Computed values

Compound & System & Theory & Remark & Result \\
\hline
TiN(100) (clean surface) & reaction Mo(MeCp)(CO)2(NO) → O* + C8H7MoNO2* (Mo(MeCp)(CO)2(NO) = dicarbonyl(methylcyclopentadienyl)(nitrosyl)molybdenum) at a full inhibitor layer of acetic acid (bound by AcOH → C2H3O2* + ½ H2; 5.6 per nm²), slab cell with a surface area of 1.78 nm² & r2SCAN+rVV10 & not checked against measurements; the top may be a constrained point on the way into the layer & transition-state energy relative to the separated reactants 3.09 eV; shift of the transition-state energy by the inhibitor, inhibited less uninhibited surface, each at its best site 5.60 eV \\
low-quartz SiO$_2$ (0001) surface covered with geminal silanols at 9.7 OH groups per nm² & etch step (*O)2Si(OH)2 + HCOOH(g) → (*O)Si(OCHO)(OH)2 + *OH (HCOOH breaking the Si-O back bond), 1.44 nm² slab model & r2SCAN+rVV10 & - & calculated HOMO–LUMO gap of the thin slab before the step, including surface states 6.46 eV; calculated E$_g$ of the thin slab at the TS, surface states included 5.52 eV; calculated thin-slab energy gap with the products still on the surface, taking surface states into account 5.89 eV \\
reaction H2* → 2 H* on Sc/Si-terminated ScSi(010) (axes c < a < b) & - & RPBE//rev-vdW-DF2 & the program warned about an electronic state & activation energy from the adsorbed reactant 0.64 eV; energy of the activated complex relative to the reactant in the gas phase 0.59 eV \\
the gas-phase reaction LiEt → LiH + C2H4 & - & r2SCAN-D4//PBE0-D3(BJ) & not checked against measurements; the saddle lies below the separated products & enthalpy of activation at 298 K (one step) 57.5 kJ/mol \\
amorphous InGaZnO4 of low density (5.53 g/cm³) & Ga atom (neighbours O at 1.87, 1.87 and 1.88 Å; H at 1.57 Å; nearest metal Zn at 2.94 Å; 1.57 Å from the defect) at an O vacancy holding one H (charge -1; as H on metal; the missing O was bonded to 2 In and 1 Ga; nearest metals In at 1.9 Å, Ga at 1.9 Å, In at 2.1 Å, Zn at 3.9 Å and Zn at 3.9 Å) & LAK ΔSCF on r2SCAN geometries & not checked against measurements; a learned potential made the glass; metals trap two of the electrons, and in HSE06 such forms are almost never as stable as charge +1; without the cell's charged background, about 0.2 eV higher per unit of positive charge & ΔE$_B$(Ga 2p) with respect to the pristine-film Ga average -0.20 eV \\
amorphous In-Zn oxide (In:Zn = 2:1) & O atom (bonded to 3 In and 1 Zn; 3.45 Å from the defect) at interstitial H (charge -1; as a hydroxyl; nearest metals Zn at 2.5 Å, Zn at 2.6 Å, In at 2.6 Å, In at 2.6 Å and In at 2.8 Å) & HSE06 on r2SCAN geometries & such values missed their lab check; a learned potential made the glass; it may ionize in a larger cell; metals trap two of the electrons, and in HSE06 such forms are almost never as stable as charge +1; includes a lasting rearrangement of the glass & C_Q(¹⁷O) 2.54 MHz \\
SiF4 adsorbed on bare Pt(111) & coverage 0.94 per nm², intact & vdW-DF2 & the same calculation in r2SCAN+rVV10 missed its lab check & binding energy to the surface (negative if bound) -0.24 eV \\
gaseous CHFBr2⁺ & doublet, rearranged, cation of: dibromofluoromethane & ωB97X-D3(BJ) & - & zero point energy (ZPE) 0.558 eV; lowest normal-mode frequency (harmonic) 196 cm⁻¹; highest harmonic frequency 3193 cm⁻¹ \\
heavily bismuth-doped 3C-SiC (F-43m, doping concentration 1.5×10²¹ cm⁻³, 3.12% C-site substitution) & neutral dopants in a periodic supercell, undoped r2SCAN lattice parameters, without SOC & HSE06 on r2SCAN geometries & not checked against measurements; the mass is rough, as the band is strongly mixed & doped-to-undoped band velocity ratio at the Fermi surface, corrected for supercell band folding 1.06 \\
gaseous Mo(C4H6)(CO)3⁺ & doublet, cation of: (butadiene)tricarbonylmolybdenum & ωB97X-D3(BJ) & - & minimum Mo–C distance between central atom and ligand 2.007 Å; longest Mo–C distance from the central atom to a ligand 2.310 Å; smallest C–Mo–C bond angle 83 deg; maximum bond angle θ(C-Mo-C) 90 deg; smallest C-Mo-C4H6 angle 112 degrees; largest C-Mo-C4H6 angle 134 degrees \\
gas-phase reaction HfCl3I → HfCl3 + I & - & a collision-limit estimate on r2SCAN-D4//PBE0-D3(BJ) & not checked against measurements & log10 of the upper limit to the high-pressure-limit rate constant (s⁻¹) at 200 °C -22.1; log10 of the upper limit to the high-pressure-limit rate constant (s⁻¹) at 300 °C -15.3; log10 of the upper limit to the high-pressure-limit rate constant (s⁻¹) at 400 °C -10.6 \\
ferroelectric orthorhombic hafnia & point defect Ti$_{Hf}$, total magnetic moment 1 μB for q = -1 and 2 μB for q = -2 & DD-r2SCAN & such values missed their lab check & spectral width of the emission at T = 0 K (h⁺ capture, initial q = -2) 0.58 eV \\
gaseous AsOF & name: fluorooxoarsenic & PBE0-D3(BJ)//ωB97X-D3(BJ) & not checked against measurements & ionization energy without geometry relaxation 11.55 eV; adiabatic IP 11.19 eV; electron affinity at the fixed neutral geometry 1.15 eV; adiabatic electron affinity E$_{ea}$ 1.39 eV; first VDE of the corresponding monoanion 1.57 eV \\
the reaction Ru(C6H6)(tmm)* + O* → Ru(C6H6)* + CH2C(CH2)CH2O* on Ru(0001) & tmm: trimethylenemethane & RPBE//rev-vdW-DF2 & this method puts whole depositions too far uphill & ΔE of reaction with adsorbates at infinite separation -1.25 eV \\
methyl-terminated OSG (SiCOH) with Me/Si ≈ 0.67 (Si$_{27}$C$_{18}$O$_{45}$H$_{54}$ cell) & one CO molecule, at the bottleneck of one simulation cell, centered 1.86 Å from the nearest atom of the unperturbed glass, shortest guest–host contact C···H 2.44 Å & transition-state theory on r2SCAN+rVV10 & not checked against measurements; the glass is a bond-switching model; uncertain by an order of magnitude or more; a real film may be far more permeable & cell-specific log10 permeability (mol/(m s Pa), dilute gas, T = 25 °C) -17.8; cell-specific log10 permeability (mol/(m s Pa), dilute gas, T = 200 °C) -16.6; cell-specific log10 permeability (mol/(m s Pa), dilute gas, T = 400 °C) -16.0 \\
decomposition of O$_3$* into O$_2$* and O* over Ir(111) with MeCp preadsorbed at 1.2 × 10¹⁴ cm⁻² & lateral cell area: 1.61 nm² & harmonic transition-state theory on r2SCAN+rVV10//rev-vdW-DF2 & the same calculation in rev-vdW-DF2 missed its lab check on clean surfaces' barriers; no saddle, as the path falls straight to the products & common logarithm of the rate constant of the back reaction in s⁻¹ per site, at 300 °C and unit coverages -6.3; log10 of the reactive sticking coefficient at 300 °C, neglecting site blocking by the layer 0.0 \\
the aqueous cleavage of the Si-N bond of Si(OH)3-N(SiH3)2 (a cluster model of silicon nitride) by F⁻ with NH4⁺ & 3 further explicit waters, etchant at 1 mol/L, its parts already together, associative path & r2SCAN-D4/SMD//B3LYP-D4 & this method missed its lab check & Gibbs free energy of the product complex relative to the separated reactants at 25 °C -9.9 kJ/mol \\
amorphous In2O3 & O atom (bonded to 4 In at 2.18 to 2.22 Å), defect-free, quenched sample 1 & HSE06 on r2SCAN geometries & such values missed their lab check; a learned potential made the glass; the sign means little, as η is near 1 & C_Q(¹⁷O) -1.77 MHz \\
the gas-phase dissociative ionization e⁻ + Mg(OEt)2 → Mg(OEt)⁺ + OEt + 2 e⁻ & - & r2SCAN-D4//ωB97X-D3(BJ) & not checked against measurements; a structure keeps a stray imaginary mode & 0 K thermochemical threshold energy 11.06 eV \\
amorphous Al$_2$O$_3$ with 7.2 OH/nm² & reaction O-H* + HfCp(OMe)3 → O-Hf(OMe)3* + CpH (HfCp(OMe)3 = (cyclopentadienyl)trimethoxohafnium), slab cell with a surface area of 1.11 nm² & r2SCAN+rVV10 & one patch of a glass that a learned potential made; other bonds change too; the slab has a lower form & r(Hf–O) for the bond formed, product structure 2.22 Å \\
gaseous TaF4(NCO)⁻ & doublet, anion of: tetrafluoro(isocyanato)tantalum & ωB97X-D3(BJ) & - & largest fluorine–tantalum–nitrogen bond angle 124 deg \\
a free-standing (001) film of 2 cation layers cut from monoclinic (P21/c) ZrO2 & with 2 H2O taken up on each face per 27 Å² cell & r2SCAN+rVV10 & not checked against measurements; sensitive to the arrangement of H & magnitude of the vacuum potential step across the slab 0.00 eV; ionization energy shift with respect to the bare film (referenced to the bulk band edge, average of both faces) -0.84 eV \\
silicon-doped wurtzite AlN (6.25% of the cation sites) with 2.08% compensating cation vacancies & (0001) thin film under -2% biaxial strain, one quasirandom Al$_{44}$Si$_3$N$_{48}$ supercell, monodomain state & DFT-PBEsol & not checked against measurements & C11 402 GPa; C12 160 GPa; C13 106 GPa; C33 399 GPa; C44 99 GPa \\
otherwise clean GaN(10-10) surface & reaction Cl* + H* → HCl(g) (recombinative desorption) at two top atoms that surface each other across a trough (Ga-Cl and N-H), lateral cell area of 1.32 nm² & rev-vdW-DF2//r2SCAN+rVV10 & not checked against measurements & reaction energy to the separated products 2.62 eV \\